Computed values

Zn2NaKF6 (Fm-3m, No. 225), under uniaxial strain of +3% in the [001] direction, other dimensions fixed; GGA-PBE (remark: doubtful); hole effective mass (harmonic mean over directions) 1.139 m0
B2 HgCa; r²SCAN; formation energy -0.59 eV atom⁻¹; vs experimental value: formation enthalpy = -0.589 eV/atom (298 K, Knudsen effusion mass spectrometry)
silicon (Si) (C2/m, No. 12); GGA-PBEsol; cell parameter a 13.82 angstrom; lattice parameter b 3.846 angstrom; c 6.333 angstrom; density ρ 2.232 g/cm³; average nearest-neighbour interatomic distance 2.339 angstrom; β (conventional cell) 96.75 deg; vs experimental value: Si (Fd-3m): density = 2.33 g/cm³ (bulk)
AlInSe2 (Cm, No. 8), uniaxially strained by +2% along [100]; PBE+D3(BJ); calculated lowest direct bandgap 1.032 eV
Na5VO4 (Pmmn); PBE+U; formation energy -1.81 eV atom⁻¹
lithium niobate (LiNbO3) (P4/mbm, No. 127); GGA-PBEsol; energy relative to the Pm-3m phase -63.85 meV atom⁻¹
Ta5Zr2TiSi4 (Cmm2, No. 35), uniaxially strained by -3% along [010]; PBEsol+SOC; density of states within about 0.4 eV of the Fermi energy 0.589 states/eV per atom
NiRuGe4 (R-3m, No. 166); DFT-LDA; calculated band-gap energy 0.00 eV